{"formula": "V_Ga near the interface of an Al2O3 layer on the As-terminated In0.5Ga0.5As(001) surface", "case": "depth 8.4 Å in In0.5Ga0.5As from interface 2, the lower (001) In0.5Ga0.5As face, As-terminated, in contact with Al2O3, bonded to 4 As", "xc": "hybrid DFT (HSE06)", "remark": "one site in one model; one charge is only metastable; the defect moves or rebonds away from this site; this method missed its lab check; includes rebonding", "mass-weighted displacement ΔQ between the charge states (0/-1) [amu^½ Å]": 25.4}
{"formula": "amorphous 1:4:1 indium-gallium-zinc oxide", "case": "O atom (bonded to 3 Ga; 3.00 Å from the defect) at interstitial H (charge +1; as a hydroxyl; nearest metals Ga at 2.5 Å, Ga at 2.5 Å, Ga at 2.8 Å, Ga at 2.8 Å and In at 3.0 Å)", "xc": "LAK on r2SCAN geometries", "remark": "such values missed their lab check; a learned potential made the glass", "quadrupole coupling C_Q of ¹⁷O [MHz]": -4.61}
{"formula": "NH2/NH-terminated β-Si3N4(0001) (6.0 NH2 nm⁻², 6.0 NH nm⁻²)", "case": "band of the Si-N stretch of NH2 bonded to Si (mixed with the motion of the slab's own bonds; rock of NH2 bonded to Si; 7 modes per cell) at the reacting site after the step N-MoF5* + N2H4 → N-MoF4(NHNH2)* + HF (earlier: MoF6 binds at N-H and loses F as HF; one surface proton had also moved), cell area 1.5 nm²", "xc": "rev-vdW-DF2", "remark": "such values missed their lab check in r2SCAN+rVV10; the product may have lower forms", "harmonic wavenumber (intensity-weighted mean) [cm-1]": 845}
{"formula": "Au_i in amorphous Cu50Zr50", "case": "largest-void insertion with ionic relaxation, mean of the per-site values", "xc": "DFT (r2SCAN)", "remark": "not checked against measurements; a learned potential made the glass", "solution energy (against bulk Au) [eV]": -0.74}
{"formula": "gaseous ScCp2Br", "case": "name: bromobis(cyclopentadienyl)scandium", "xc": "ωB97X-D3(BJ)", "shortest Sc-C distance (center to ligand) [Å]": 2.434, "longest Sc-C distance (center to ligand) [Å]": 2.455, "Sc-Br distance [Å]": 2.522, "smallest Br-Sc-Cp angle [degrees]": 112, "largest Br-Sc-Cp angle [degrees]": 113, "Cp-Sc-Cp angle [degrees]": 136}
{"formula": "aqueous Si(OSiH3)F2-OSiH3 + OH⁻ reaction (Si–O cleavage, SiO2 cluster model)", "case": "6 additional explicit water molecules, 1 M etchant, associative mechanism", "xc": "LC-ωPBE-D3(BJ)/SMD//B3LYP-D4", "remark": "this method missed its lab check", "Gibbs energy of the reactant complex relative to the separated reactants (25 °C) [kJ/mol]": 32.6, "Gibbs energy of the first transition state relative to the separated reactants (Si-O forms and H transfer, 25 °C) [kJ/mol]": 42.4, "Gibbs energy of the first intermediate relative to the separated reactants (adduct, 25 °C) [kJ/mol]": -51.7, "Gibbs energy of the second transition state relative to the separated reactants (Si-O forms, 25 °C) [kJ/mol]": -5.9, "Gibbs energy of the second intermediate relative to the separated reactants (adduct, 25 °C) [kJ/mol]": -19.0, "Gibbs energy of the third transition state relative to the separated reactants (2 H transfers, 25 °C) [kJ/mol]": 12.3}
{"formula": "In2O3 in the amorphous phase", "case": "O atom (neighbours In at 2.14 Å (which has 5 O), In at 2.21 Å (6 O), In at 2.37 Å (6 O), In at 2.46 Å (5 O), In at 2.65 Å (4 O); 2.51 Å from the defect) at an O vacancy holding one H (charge 0; as H on metal; the missing O was bonded to 4 In; nearest metals In at 2.4 Å, In at 2.5 Å, In at 2.5 Å, In at 2.5 Å and In at 2.6 Å)", "xc": "HSE06 on r2SCAN geometries", "remark": "not checked against measurements; a learned potential made the glass; it may ionize in a larger cell; this form is never the stable one in HSE06", "isotropic ¹⁷O hyperfine coupling [MHz]": -57.2, "principal ¹⁷O hyperfine value (smallest in size) [MHz]": -39.6, "principal ¹⁷O hyperfine value (middle in size) [MHz]": -40.2, "principal ¹⁷O hyperfine value (largest in size) [MHz]": -91.7}
{"formula": "monoclinic ZrO2(001) hydroxylated to 7.5 bridging OH/nm²", "case": "reaction O-Ti(NMe2)3* + H2O → O-Ti(NMe2)2(OH)* + HNMe2 (co-reactant's ligand exchange; following O-H* + Ti(NMe2)4 → O-Ti(NMe2)3* + HNMe2; the grafted Ti is bonded to two O and one OH of the surface), 1.07 nm² supercell", "xc": "rev-vdW-DF2//r2SCAN+rVV10", "remark": "not checked against measurements", "adsorption energy before reaction (negative if bound) [eV]": -0.79, "reaction energy (from the separated reactants to the separated products) [eV]": -0.57, "reaction energy (from the separated reactants to the separated products, at the best site found) [eV]": -0.85, "reaction energy (from the separated reactants to the adsorbed products, before desorption) [eV]": -1.52, "desorption energy of the gaseous product [eV]": 0.96}
{"formula": "adsorbate-free cubic-phase TaN(100) with structural distortion", "case": "surface Ta atom (bonded to 5 N, and to N of the adsorbate; 0.5 Å below the adsorbate-free surface's top heavy atom; one of 3 alike) beside intact adsorbed Zr(NEtMe)4, adsorption density 0.65 nm⁻²", "xc": "r2SCAN on r2SCAN+rVV10 geometries", "remark": "the thin slab distorts; the surface is metastable, as it has a lower form", "Bader charge of Ta (ground state) [e]": 1.88, "Bader charge of Ta (with the core hole, counting its charge) [e]": 1.36, "range of the initial-state Ta 4f7/2 shifts over the like atoms (highest less lowest) [eV]": 0.29}
{"formula": "the reaction MoO2(acac)2* → MoO(acac)2* + O* on Mo(321) precovered with 7.8 H per nm²", "case": "1.67 nm² cell, acac: acetylacetonate", "xc": "r2SCAN+rVV10//rev-vdW-DF2", "remark": "the same calculation in rev-vdW-DF2 missed its lab check on clean surfaces' barriers; the barrier may be far too high, as the path may not begin at the reactant's lowest pose; the clean surface was searched harder than the layer; no saddle was found on the path", "energy of the proposed path's top less that on the clean surface, both relative to the gas [eV]": 1.17}
{"formula": "amorphous InGaZnO4 with 6.9 OH per nm²", "case": "band of the C-C stretch of CH3 bonded to C (one mode per cell) at the reacting site after the step O-H* + ZnEt2 → O-ZnEt* + C2H6, 1.2 nm² cell", "xc": "rev-vdW-DF2", "remark": "one small patch, and a learned potential made the glass; the product may have lower forms", "mean length of the stretching bonds [Å]": 1.533}
{"formula": "dimer-reconstructed Si(100)-(2×1) surface with each dimer atom capped by one F", "case": "etch step F(g) → F (on the site's own Si), with the surface's Ge-Si (the named bond) parted (the first reaction of F• near the Si-Ge back bond of (*Ge)2(*SiF)SiF; Ge in place of two of the site's Si neighbours), 1.18 nm² surface cell", "xc": "r2SCAN+rVV10", "remark": "its electronic state is in doubt", "zero-point correction to the reaction energy (from the separated reactants to the product) [eV]": 0.06}